Computed values

Formula	Space group	Case	Functional	Remark	Result
trigonal TiSiC2	P3m1	+2.4% biaxial strain in the (0001) plane, other dimensions held	GLLB-SC	doubtful	electron effective mass m* 0.41 mₑ
orthorhombic SnGeO4	Cmmm	-1% biaxial strain in the (001) plane	CHGNet 0.3.0 (machine-learned potential)	-	lowest zone-centre optic mode frequency (negative when imaginary) 68.91 cm^-1